the reaction Mo(CH2CHCHCH2)3* → Mo(CH2CHCHCH2)2(CH2CHCCH2)* + H* on Mo(110) precovered with 11.4 H per nm², 1.75 nm² cell | RPBE//rev-vdW-DF2 (remark: the clean surface was searched harder than the layer) | transition-state energy relative to that on the clean surface, both referenced to the gas phase 3.16 eV
monoclinic HfO₂ (P2₁/c), complex of an interstitial N atom and a substitutional Ti impurity at the Hf site, μ_tot(q = -2) = 1 μB, μ_tot(q = -3) = 0 μB, q = -2 in a metastable atomic configuration | HISS + one-dimensional multiphonon theory with HSE06 coupling (remark: one charge is never the lowest (negative U); the same atoms are lower as another defect; such values missed their lab check badly, and real capture can be far faster) | electron capture cross-section σ_n at room temperature via direct multiphonon emission, defect charge q = -2 before capture 8.3e-24 cm²